Cd5SeTe4 (space group R3m)
functional: PBE
bulk modulus B0: 37 GPa

ordered Mg0.25Zn0.75S0.5Te0.5 (space group P3m1)
functional: PBE+D3(BJ)
volume: 25.1 Å3/atom

Sr2TiRuO6 (space group P4/mmm), same cell size and shape as Sr2HfRuO6
functional: PBE
net magnetization: 0.20 μB/atom

Mn2CoNi (space group Pmmm)
functional: MEAM (force field)
volume: 11.5 Å3/atom

W3VS7Se (space group P3m1)
functional: PBE+D3(BJ)
volume: 17.5 Å3/atom

HfPtS4 (space group P2/m)
functional: PBE
electron band mass: 0.43 m₀

Na4ZnPAs (space group R3m)
functional: MACE-MPA-0 (machine-learned potential)
remark: without LO-TO splitting
maximum zone-center phonon frequency (no LO-TO splitting): 380 cm⁻¹

Hf2WCrN2 (space group P4mm)
functional: PBE
ρ: 13.63 g/cc
average nearest-neighbour interatomic distance: 2.174 Å
a: 3.157 Å
cell parameter along the c axis: 7.590 Å
⟨d⟩ from the Hf site to its 5 NNs: 2.246 Å